Crystal & System & Method & Remark & Result \\
\hline
fcc Ir(111) / Si-terminated fluorite CoSi2(111) junction & bottom layer named first, 13:7 surface-cell coincidence, residual strain ≤ 0.7%, close-packed rows at 5° to those of the preceding crystal & r²SCAN & an idealized interface & net Bader charge per area of the lower Ir -6.6 e/nm²; net Bader charge per area of the upper CoSi2 6.6 e/nm² \\
the reaction SiH2I2* → SiHI2* + H* on Si-terminated Mo3Si(110) & - & harmonic transition-state theory on RPBE//rev-vdW-DF2 & it probably has a faster way to split & log10 of the forward rate constant in s⁻¹ (200 °C) 12.1; log10 of the forward rate constant in s⁻¹ (300 °C) 12.4; log10 of the forward rate constant in s⁻¹ (400 °C) 12.6; log10 of the backward rate constant in s⁻¹ (300 °C, per site at unit coverages) 13.1; log10 of the reaction probability per collision from the gas (300 °C) 0.0 \\
gas-phase bond fission of SiF₃Br yielding SiF₂Br + F & - & PBE0-D3(BJ)//ωB97X-D3(BJ) & not checked against measurements & bond dissociation energy at 0 K 6.54 eV \\
H interstitial near the interface of fully strained Al₀.₂₅Ga₀.₇₅N on GaN(0001) & 2.5 Å into the Al0.25Ga0.75N from interface 1, the Ga face, (0001), of GaN against Al0.25Ga0.75N, bonded to 1 N at charge +1, bonded to 3 Ga at charge -1, Fermi level at the VBM of GaN, against H2 molecules & r²SCAN & one site in one model; not checked against measurements & formation energy (charge +1) 0.06 eV; formation energy (charge 0) 2.92 eV; formation energy (charge -1) 4.29 eV \\
H-passivated Si(100)-2×1 with each dimer atom bonded to one H & acetic acid adsorbed, 1.18 nm² supercell, gas pressure 10 Pa & transition-state theory on ωB97M-V//r2SCAN+rVV10 & not checked against measurements & log10 of the equilibrium fractional coverage by the intact molecule, ignoring reactions (250 °C) -8.2 \\
(100) face of aluminum & - & RPBE & - & work function 4.24 eV \\
surface reaction SiHCH₃* → SiCH₃* + H* on the Si-terminated PtSi(011) surface (axes b < a < c) & - & harmonic transition-state theory on rev-vdW-DF2 & this method missed its lab check on barriers & log10 of the forward rate constant in s⁻¹ (200 °C) 9.0; log10 of the forward rate constant in s⁻¹ (300 °C) 9.7; log10 of the forward rate constant in s⁻¹ (400 °C) 10.1; log10 of the backward rate constant in s⁻¹ (300 °C, per site at unit coverages) 5.6 \\
interstitial O₂ in a-InGaZnO with In:Ga:Zn = 4:2:3 & charge -2, as a peroxide ion, with O bonded to In at 2.21 Å, In at 2.21 Å, and O bonded to Zn at 2.13 Å, In at 2.27 Å & r²SCAN & a learned potential made the glass & O-O bond length 1.475 Å; highest harmonic wavenumber of the defect's atoms, with the host held 867 cm-1; mean Bader charge of that O -0.71 e \\